Calculated properties

DD-r2SCAN predicts that Ca at the La position (CaLa) in rhombohedral AlLaO₃ (ground-state structure at each charge state q) (remark: rough, as the host's stress is far from linear; not checked against measurements) has a relaxation volume (charge +1, Fermi level at the valence band top) of -1.0 Å³ and a relaxation volume (charge +1, Fermi level at the conduction band bottom) of -2.3 Å³.
r2SCAN+rVV10//rev-vdW-DF2 gives the reaction SiH3CH3* → SiH2CH3* + H* on Si-terminated C54-TiSi2(111) precovered with 8.8 Br per nm² (1.36 nm² cell) (remark: the same calculation in rev-vdW-DF2 missed its lab check on clean surfaces' barriers; the layer has a lower arrangement that the search missed; the surface itself rearranges; the search may have missed a lower arrangement of the layer; may include a further rebuilding of the surface; the layer is metastable; it binds differently on the clean surface; the clean surface's value is doubtful) an energy of the transition state less that on the clean surface, both relative to the gas of 1.23 eV.
optB88-vdW//rev-vdW-DF2 predicts that CH3 adsorbed on Al/Co-terminated CoAl(110) precovered with 6.6 CH3 per nm² (0.91 nm² cell) (remark: the same calculation in rev-vdW-DF2 missed its lab check on clean surfaces) has an adsorption energy (negative if bound) of -1.41 eV and a change in adsorption energy from the clean surface (positive if weaker) of 0.77 eV.
r2SCAN+rVV10 gives a single Zn adatom on W(100) (remark: the slab's magnetism may be an artefact) a distance to the nearest W atom (at its lowest site) of 2.65 Å, a height above the clean surface's outermost atom (at its lowest site) of 1.34 Å, a Bader charge (at its lowest site) of -0.30 e and a magnitude of its Hirshfeld spin moment (at its lowest site) of 0.00 μB.
TASK on r2SCAN geometries predicts that GaP:Se (F-43m, N_Se = 7.7×10²⁰ cm⁻³, 3.12% of P sites) (regularly spaced neutral dopants, constrained to the pristine r2SCAN cell, no SO coupling) (remark: not checked against measurements) has a number of free electrons per dopant of 1.
RPBE//r2SCAN+rVV10 gives the etch reaction InF3(s) + Htfac(g) → InF2(tfac)(g) + HF(g) (tfac = trifluoroacetylacetonate) of bulk crystalline InF₃ (R-3c) (remark: only r2SCAN+rVV10 has a lab check's verdict) an overall reaction energy per atom removed of 1.43 eV.
ωB97M(2) with measured sublimation enthalpies predicts that the reaction MoOCl4(g) + 4/3 NH3(g) → Mo(s) + 1/6 N2(g) + NO(g) + 4 HCl(g) (remark: the same calculation in ωB97M-V missed its lab check) has a reaction enthalpy at 298 K of 3.70 eV.
rev-vdW-DF2 gives Zr in place of one N atom 2.1 Å below the TiN(100) surface (Zr relaxes off the site) (remark: metastable, as a structure with a displaced host atom lies over 1 eV lower) a height of Zr above the clean surface's top atoms of -2.73 Å, a displacement of Zr from the lattice site of 1.10 Å, a distance from Zr to the nearest N of 2.11 Å, a distance from Zr to the nearest Ti of 2.22 Å, a Bader charge of Zr of 0.63 e and a largest displacement of a host atom of 1.02 Å.
r2SCAN+rVV10//rev-vdW-DF2 gives the reaction Rh(C2H4)2(acac)* → Rh(CH3C(O)CHC(CH2)O)(C2H4)2* + H* on Rh(211) precovered with 5.6 CH3 per nm² (1.78 nm² cell, acac: acetylacetonate) (remark: the same calculation in rev-vdW-DF2 missed its lab check on clean surfaces' barriers; the slab's lower magnetic state isn't used) an activation barrier from the adsorbed reactant of 0.58 eV and an energy of the transition state relative to the gas-phase reactant of -0.98 eV.
r2SCAN meta-GGA gives a free-standing 0.22 nm thick (100) film of TaN (Fm-3m) (1 atomic layer) (remark: magnetic here, unlike the bulk, perhaps spuriously) a largest atomic magnetic moment of 0.80 μB, a lowest atomic magnetic moment (negative if opposed to the largest) of -0.06 μB and a net sum of the atomic magnetic moments (per 2-atom cell) of 0.74 μB.
rev-vdW-DF2//r2SCAN+rVV10 gives Cl₂ adsorbed on a bare AlN(101̄0) slab (adsorbed as the whole molecule, 1.08 per square nanometre) (remark: not checked against measurements; at best metastable, as a reacted form is lower in r2SCAN+rVV10) an adsorption energy (negative if bound) of -1.22 eV.
r2SCAN-D4/SMD//B3LYP-D4 gives the aqueous oxidation of the Si-Si bond of SiH(OH)-SiH2 in the ring SiH(OH)(SiH2)3 (a cluster model of amorphous silicon) by H2O2 (3 further explicit waters, etchant at 1 mol/L, an alternative to the lowest path found, one-step oxidation) (remark: this method missed its lab check) a Gibbs energy barrier at 25 °C (largest rise from the reactants or any minimum reached first) of 40.2 kJ/mol.
r2SCAN+rVV10 gives a shorted capacitor of polar (Pca21) HfO2 (111) between Ru(0001) electrodes (6 cation planes thick, hcp Ru strained to fit the film, abrupt single-domain model, polarization counted from cubic fluorite, with 1/2 O removed for each outermost cation at its top interface, polarized away from the top interface) (remark: the same calculation in HSE06 missed its lab check) an electron barrier (interface that the polarization points away from) of 1.93 eV, an electron barrier (interface that the polarization points toward) of 2.32 eV, a hole barrier (interface that the polarization points away from) of 3.01 eV and a hole barrier (interface that the polarization points toward) of 2.63 eV.
HSE06 hybrid DFT predicts that an O vacancy near the interface of amorphous ZrO2 on amorphous SiO2 (4.1 Å into the amorphous SiO2 from interface 2, at a site bonded to 2 Si, Fermi level at the VBM of amorphous ZrO2, against O2 molecules) (remark: one site in one model; not checked against measurements) has a formation energy (charge +1) of 4.25 eV and a formation energy (charge 0) of 5.56 eV.
DD-PBE0 on HSE06 geometries predicts that Mo on Zr's site in monoclinic ZrO2 (P21/c) (charge 0, spin 1, about C1 symmetry, nucleus: Zr with 7 O at 2.05 to 2.28 Å, 3.43 Å from the atom with the most spin) (remark: hardly checked against measurements for such a metal; the isotropic part lacks core polarization) has an axial ⁹¹Zr hyperfine coupling b (A∥ = a + 2b) of -0.44 MHz.
HSE06 hybrid DFT gives the Lu-vacancy pair (LuHf–VO) in monoclinic HfO₂ (charge 0, spin 1/2, on the O site with 3 Hf at a mean 2.08 Å, about C1 symmetry, nucleus: Hf with 7 O at 2.04 to 2.25 Å, 3.38 Å from the atom with the most spin) (remark: hardly checked against measurements for such a metal; the orbital term is left out, and may be large; the isotropic part lacks core polarization) a principal ¹⁷⁷Hf hyperfine value (smallest in size) of 15.6 MHz, a principal ¹⁷⁷Hf hyperfine value (middle in size) of 16.2 MHz and a principal ¹⁷⁷Hf hyperfine value (largest in size) of 17.2 MHz.
PBEsol ΔSCF on r2SCAN+rVV10 geometries gives an F atom (in a molecule with no bond to the surface; bonded to C; one of 8 alike) of intact adsorbed octafluorocyclobutane on am-Al₂O₃ with a surface OH concentration of 7.2 per nm² (θ = 0.90 nm⁻²) (remark: its lab check passed, but had no case like this; one small patch, and a learned potential made the glass; the surface is metastable, as it has a lower form; a bond of the surface opens) a core-level F 1s binding energy (from the vacuum level of the adsorbate-free surface, calibrated to one measured line) of 693.25 eV.
r2SCAN on HSE06 geometries predicts that the Al-F pair (AlGe–FO) in α-quartz GeO₂ (charge +1, spin 1/2, about C1 symmetry, nucleus: F with 1 Al at 1.77 Å and 1 Ge at 1.88 Å, part of the defect, 2.87 Å from the atom with the most spin) (remark: HSE06, which gave the structure, may spread the hole too far; in a test radical the isotropic part was over 25% off the all-electron value) has an isotropic ¹⁹F hyperfine coupling a of -10.2 MHz and an axial ¹⁹F hyperfine coupling b (A∥ = a + 2b) of 1.10 MHz.
r2SCAN with HSE06 band edges predicts that Er at the Ba position (ErBa) in tetragonal TiBaO₃ (at chemical potentials of 0 eV (Er) and 0 eV (Ba) with respect to the elemental reference phases) (remark: the perfect host is probably unstable at 0 K; the guest's 4f shell is frozen; not checked against measurements) has a formation energy with Fermi level at valence band top (charge +1) of -3.43 eV and a formation energy with Fermi level in mid gap of -1.78 eV.
RPBE ΔSCF on r2SCAN+rVV10 geometries gives a Cl atom (in Cl5Si2; bonded to Si, and to Cu of the surface; Cl-Si 2.09 Å, Cl-surface Cu 2.60 Å) of reacted Si2Cl6 (split into Cl5Si2 (on Cu) and Cl (on Cu)) on adsorbate-free Cu(100) (θ = 0.99 nm⁻²) (remark: not checked against measurements; other products may be lower) a core-level Cl 2p3/2 binding-energy shift (relative to Cl bonded to Si in gaseous Si2Cl6, after adding the adsorbate-free surface's work function) of -2.10 eV.
r2SCAN ΔSCF gives an O atom (neighbours Ga at 1.82 Å (which has 4 O), Ga at 1.91 Å (5 O), Ga at 2.01 Å (6 O)) in amorphous gallium-zinc oxide (5:1 Ga:Zn) (no defects, quench #7) (remark: not checked against measurements; a learned potential made the glass) a core-level O 1s binding-energy shift (relative to its element's mean in the defect-free film) of -0.55 eV.
G0W0@ωB97X-D3(BJ)//ωB97X-D3(BJ) predicts that gaseous GaMe2(iPr-amd) (name: (N,N'-diisopropylacetamidinato)dimethylgallium) (remark: not checked against measurements) has a binding energy of occupied level 2 (counted from the highest, with levels of like energy grouped) of 9.1 eV, a binding energy of occupied level 3 (counted from the highest, with levels of like energy grouped) of 9.6 eV, a binding energy of occupied level 4 (counted from the highest, with levels of like energy grouped) of 10.5 eV, a binding energy of occupied level 5 (counted from the highest, with levels of like energy grouped) of 11.4 eV, a binding energy of occupied level 6 (counted from the highest, with levels of like energy grouped) of 12.2 eV and a binding energy of occupied level 7 (counted from the highest, with levels of like energy grouped) of 12.4 eV.
rev-vdW-DF2 gives the reaction Ru(hfac)2(CO)2* → Ru(hfac)2(CO)* + CO* on Ru(0001) precovered with 13.2 Al per nm² (1.59 nm² cell, hfac: hexafluoroacetylacetonate) (remark: this method missed its lab check on clean surfaces' barriers; the surface itself rearranges; an adsorbed state may be short-lived; the search may have missed a lower arrangement of the layer) an activation barrier from the adsorbed reactant of 0.22 eV.
rev-vdW-DF2 predicts that scission of surface-bound CH₂CCC into surface-bound CH₂C and C2 on the Co/Si termination of CoSi₂(110) (remark: this method missed its lab check; the barrier may be too low, as DFT didn't follow the whole path) has an activation barrier from the adsorbed reactant of 1.68 eV.
binary-encounter-Bethe (BEB) theory on G0W0 levels//ωB97X-D3(BJ) gives gaseous GaH(OiPr) (name: hydrido(isopropoxo)gallium) (remark: this method missed its lab check) a peak total electron-impact ionization cross section of 14.2 Å².
r2SCAN+rVV10 predicts that Zr at the Al position (ZrAl) in ordered AlSb₀.₅As₀.₅ (P4̄m2, #115) (alloy with ordered site occupancies) has a distance from the Zr atom to its nearest neighbour, As (charge +1) of 2.63 Å, a displacement of the Zr atom from the lattice site (charge +1) of 0.16 Å, a distance from the Zr atom to its nearest neighbour, As (charge 0) of 2.62 Å and a displacement of the Zr atom from the lattice site (charge 0) of 0.33 Å.
r2SCAN ΔSCF on HSE06 geometries gives an O atom (bonded to 3 Ga at 1.89 to 1.93 Å; 3.0 Å from the defect's centre; 1.4 Å into the β-Ga2O3 from the interface) at interstitial H (charge -1; 1.1 Å into the β-Ga2O3 from the interface) in a stack of amorphous SiO₂ on (2̄01) β-Ga₂O₃ (remark: atoms' shifts narrowly missed their lab check; one small model of the interface; includes a wider rearrangement of the stack; a lower structure may be missing) a core-level O 1s binding-energy shift (relative to the same atom without the defect) of -0.22 eV.
rev-vdW-DF2 predicts that *Al(C₂H₅)₂F → *Al(C₂H₅)₂ + *F on Ni₂Al₃(101̄1) (Al-terminated) has a Al-F distance in the transition state (breaking bond) of 2.73 Å, a magnitude of the transition state's imaginary frequency (rigid slab) of 103 cm-1, a net Bader charge on the adsorbate in the transition state of -1.36 e and a zero-point correction to the forward barrier of -0.01 eV.
r2SCAN meta-GGA gives interstitial S diffusion in AlRh (Pm3̄m, #221) (remark: not checked against measurements; the small cell strains the interstitial, raising its energy; the small cell strains the saddle, raising its energy) a migration barrier for diffusion in three dimensions (without zero-point energy) of 0.60 eV and a migration barrier for diffusion in three dimensions (with zero-point energy) of 0.58 eV.
r2SCAN with a full core hole gives an O atom (neighbours Ga at 1.84 Å (which has 4 O), Zn at 1.91 Å (4 O), In at 2.15 Å (5 O)) in amorphous In-Ga-Zn oxide (In:Ga:Zn = 1:2:1) (defect-free, quenched sample 6, 1 eV broadening, energy scale calibrated to ZnO's measured peak) (remark: not checked against measurements; a learned potential made the glass) a peak cross-section of the O K-edge absorption (1st of 4 peaks) of 0.96 Mb, a peak cross-section of the O K-edge absorption (2nd of 4 peaks) of 0.99 Mb, a peak cross-section of the O K-edge absorption (3rd of 4 peaks) of 0.43 Mb and a peak cross-section of the O K-edge absorption (4th of 4 peaks) of 0.37 Mb.
ωB97X-D3(BJ) gives the transition state of the gas-phase protolysis SiCl(CH3)2(OCH3) + CH3OH → SiCl(CH3)(OCH3)2 + CH4 (singlet path) a magnitude of the imaginary frequency of 1172 cm-1, a Si-H distance (additional bond between the two reactants) of 1.87 Å, a Si-H Mayer bond order (additional bond between the two reactants) of 0.13 and a total Hirshfeld charge on the first reactant's atoms of -0.15 e.
rev-vdW-DF2 gives an ordered monolayer of the aminosilane C14H16F17NSi (O-H* + R-SiMe2(NMe2) → O-SiMe2R* + HNMe2, R = 1H,1H,2H,2H-perfluorodecyl) on α-quartz SiO2(10-10) with 7.6 vicinal silanols per nm² (Γ = 2.55 molecules nm⁻², 2/cell) (remark: this kind of calculation missed its lab check; such changes were mostly too negative) a change in work function on coating (the step in the vacuum level, with no band bending) of 0.15 eV.